anosovite-type tantalum(V) nitride was studied in DD-RSH-CAM with spin-orbit coupling, where its calculated bandgap energy equals 2.36 eV.

Within Boltzmann equation in r²SCAN, monoclinic praseodymium titanate is found to have a relative coherence contribution to the lattice thermal conductivity at 300 K (BTE, r2SCAN) of 29.37 %, a lattice thermal conductivity anisotropy ratio κ_max/κ_min at 300 K (BTE, r2SCAN) of 1.94, a lowest directional κL at 300 K (r2SCAN) of 1.66 W/(m K), a ⟨Γ/ω⟩ (phonon BTE, r2SCAN, 300 K) of 2.91 % and a Tr(κL)/3 at 300 K from DFT (r2SCAN) and the Boltzmann transport equation of 2.62 W/(m K).

Within DFT-r2SCAN, the (20-1) surface of Mo6Fe11C5 (C2/m) is found to have a specific surface energy of 2.68 J m⁻².

B1 hafnium nitride was studied in the bands' velocities (r²SCAN, with PBEsol's spin-orbit correction), where its Drude plasma frequency from r2SCAN, SOC-corrected where applicable equals 9.18 eV.

Within DFT-HSE06, dysprosium chloride (C2/m, no. 12) (remark: 4f levels left out) is found to have a calculated Eg^dir of 6.09 eV.

Within DFT-HSE06, Zn3LuN3 (P6_3/mmc, no. 194) is found to have a calculated bandgap energy of 1.68 eV.

In2Ba4Te2S5 (P4/mbm, no. 127) was studied in DFT-HSE06, where its calculated Eg^dir equals 2.94 eV.

Within DFT-r2SCAN, RuSbO4 (I4_1md, no. 109) is found to have a maximum magnetic moment on an individual atom of 0.56 Bohr magnetons, a magnetisation μ0M of 0.00 T and a FM stabilisation energy against the most favourable competing order of -13 meV per magnetic atom.

spinel zinc ferrite(110) surface (Fd-3m, no. 227) was studied in r²SCAN+U, where its specific surface energy equals 1.55 J m⁻².

Within DFT-HSE06, Cu2SiTe2S (Cmc21) (temperature: 300) is found to have a κL along the highest-κL direction (BTE, HSE06, 300 K) of 4.26 W/(m K), a mean lattice contribution to the thermal conductivity at 300 K with all elements monoisotopic (Boltzmann equation, HSE06) of 3.66 W/(m K), a 4-phonon scattering normalised by total scattering for heat-transporting modes at 300 K (phonon Boltzmann equation, HSE06 hybrid DFT) of 11.5 %, a mean free path above which phonons carry half of the heat at 300 K (Boltzmann transport, HSE06) of 150.0 nm, a lattice contribution to the a-axis thermal conductivity at 300 K (HSE06 + BTE) of 3.12 W/(m K) and a κ_lat along the b axis at 300 K from the phonon Boltzmann equation in HSE06 of 3.47 W/(m K).

orthorhombic CaTiO3 (Pnma) was studied in PBE0, where its ε∞ equals 4.97, its lowest optical phonon frequency at Γ equals -71 cm^-1 and its frequency of the highest optical mode at the Γ point (LO–TO splitting included) equals 835 cm^-1. In experiments on it, the electronic permittivity is 6 (square of refractive index).

Zr5Pb3O (P63/mcm) was studied in Eliashberg theory (on r²SCAN's linear response, with PBEsol's spin-orbit correction), where its λ⟨ω²⟩ (r2SCAN, with any SOC correction) equals 411 meV² and its r2SCAN logarithmically averaged phonon energy ħω_log, with the spin-orbit coupling correction if any equals 15.5 meV.

brookite titanium dioxide (Pbca, no. 61) (gap: G0W0, wavelength: 589, thickness: 500) was studied in G₀W₀@r²SCAN, where its calculated G0W0 band gap to which the spectrum is shifted equals 3.97 eV. Experimentally, TiO2 (Pbca) has a band gap of 3.3 eV (brookite).

Within r²SCAN, from the Fermi surface, LaNi4Rh (Cmmm) is found to have a mean plasma energy ħω_p of 3.71 eV.

ScBiS3 (Pnma, no. 62) (temperature: 600, bands: hse06, carriers: holes, doping: 19) was studied in phonons at Γ and the response to a field (r²SCAN+rVV10), where its zero-frequency dielectric constant ε(0) given to AMSET equals 25.9 and its polar phonon effective energy ħω_eff equals 30 meV.

HgCs2AsI6(210) surface (Fm-3m, no. 225) was studied in r²SCAN+rVV10, where its work function φ equals 4.75 eV.

Within DFT-r2SCAN, Ga4PtCe (Cmcm, no. 63) is found to have a crystal density of 9.01 g/cc, an energy above the convex hull of competing phases of 33 meV per atom, a cohesive energy of 4.23 eV per atom and a DOS(EF) of 0.44 per eV per atom.

Ca2LaAgF8 (I4/mmm) was studied in DFT-r2SCAN, where its volume per atom equals 14.6 Å3/atom.

SnCdAg2Se2S2 (C2, no. 5) was studied in DFT-HSE06, where its lattice contribution to the a-axis thermal conductivity at 300 K (HSE06 + BTE) equals 1.13 W/(m K), its κ_lat along the b axis at 300 K from the phonon Boltzmann equation in HSE06 equals 1.04 W/(m K), its component of the lattice thermal conductivity tensor along c at 300 K (DFT-HSE06, BTE) equals 1.19 W/(m K), its mean free path above which phonons carry half of the heat at 300 K (Boltzmann transport, HSE06) equals 44.2 nm, its mean lattice contribution to the thermal conductivity at 300 K with all elements monoisotopic (Boltzmann equation, HSE06) equals 1.12 W/(m K) and its 4-phonon scattering normalised by total scattering for heat-transporting modes at 300 K (phonon Boltzmann equation, HSE06 hybrid DFT) equals 28.6 %.

Within r²SCAN+DMFT at 600 K with no U on the anions, Ca2VO3 (P-3m1) is found to have an optical absorption edge of the insulator at α = 5 μm⁻¹ from dynamical mean-field theory of 3.2 eV, an α_sol (200 nm film, DMFT) of 6.8 %, an optical absorption coefficient α at λ = 633 nm (DMFT) of 0.0 per μm, a DMFT reflectance at 633 nm of 13 % and a paramagnetic-phase gap from DMFT optics of 2.2 eV.

Within DFT-r2SCAN, AuCa2N(010) surface (Cmcm, no. 63) is found to have a work function φ of 3.99 eV.

GaZnHf (P-6m2, no. 187) was studied in DFT-r2SCAN, where its shear modulus G equals 86 GPa and its modulus of elasticity equals 211 GPa.

Within G₀W₀@r²SCAN, yttrium borate (R-3c, no. 167) is found to have a G₀W₀ valence-band complexity factor of 4.8, a minimum directional hole effective mass (G₀W₀) of 1.88 mₑ, a hole mass mh at the G_0W_0 level (max. over directions) of 3.78 mₑ, an assured p-type complexity factor calculated with G0W0 of 4.8 and an assured DOS mass md* for holes from G₀W₀ of 5.63 mₑ.

SiPN3 (P21) was studied in r²SCAN with independent particles and HSE06's gap, where its Abbe number (νd) equals 48.4, its polarization anisotropy of the absorption onset equals 0.39 eV, its independent-particle electronic dielectric constant equals 3.76, its photovoltaic efficiency limit for an absorber thickness of 500 nm equals 0.0 % and its α at λ = 589 nm equals 0.00 per μm.